compound  symmetry  system  method  result
monoclinic HfO2  P21/c  N on O's site next to Sr on Hf's site, charge +2, at a 3-fold site of O, C1 symmetry  PBEsol at r2SCAN's lattice  shortest defect bond length d_N-O from a single-k-point calculation in the 96-site supercell 1.334 angstrom
bare Ir(111) slab  -  N atom (bonded to O, and to 3 Ir of the surface) of intact adsorbed NO, coverage 0.98 per nm²  r2SCAN+rVV10  d(N–O) 1.21 angstrom; bond length between adsorbate N and surface Ir 2.05 angstrom; vertical distance above the highest heavy atom of the adsorbate-free surface 1.3 angstrom
beta-Ga2O3  C2/m  interstitial N, charge -1, at a 3-fold site of O, Cs symmetry  DFT-r2SCAN  length of the defect's N-O bond 1.431 angstrom; net integrated spin magnetization 0 μ_B
B4 ZnO  -  interstitial N atom, charge 0, Cs symmetry  HSE06 at r2SCAN's lattice  length of the defect's N-O bond 1.352 angstrom